| crystal | space group | method | colour CIELAB (L*) | colour CIELAB (a*) | colour CIELAB (b*) | colour CIELAB (C*) |
|---|---|---|---|---|---|---|
| SrPdCuAs2 | P4/nmm | DFT (r2SCAN) | 73 | 7 | 26 | 27 |
| IrRu4Ti5 | P4/mmm, tetragonal | DFT (r2SCAN) | 81 | 1 | -3 | 3 |